{"compound": "monoclinic Tl₄ZrTe₄(110) surface", "space_group": "#12", "system": "12.1 Å film", "method": "r2SCAN", "surface energy per unit area [J/m²]": 0.3}
{"compound": "tetragonal Cs₄RuO₄(001) surface", "space_group": "#87", "system": "8.8 Å film", "method": "BEEF-vdW", "remark": "not the ground state; doubtful: it includes the strain energy of another functional's geometry", "surface energy per unit area [J/m²]": 0.3}
{"compound": "Ir3Co", "space_group": "Imm2", "system": "(100) surface, 6.7 Å film", "method": "vdW-DF-C09", "remark": "doubtful: it includes the strain energy of another functional's geometry", "surface energy per unit area [J/m²]": 4.0}
{"compound": "orthorhombic RuNi₅Al₆(010) surface", "space_group": "#65", "system": "12.3 Å film", "method": "PBEsol", "surface energy per unit area [J/m²]": 1.9}
{"compound": "tetragonal BaMnPF(100) surface", "space_group": "#129", "system": "3.9 Å film", "method": "r2SCAN+rVV10", "surface energy per unit area [J/m²]": 0.9}
{"compound": "hexagonal SrLaIn(112̄0) surface", "space_group": "#194", "system": "11.2 Å film", "method": "PBEsol", "surface energy per unit area [J/m²]": 0.8}
{"compound": "orthorhombic BaPd₅Ga₂(100) surface", "space_group": "#71", "system": "9.9 Å film", "method": "HSE06", "remark": "doubtful: it includes the strain energy of another functional's geometry", "surface energy per unit area [J/m²]": 1.0}
{"compound": "Na5HCl4", "space_group": "I4/mmm", "system": "(100) surface, 5.9 Å film", "method": "HSE06", "surface energy per unit area [J/m²]": 0.3}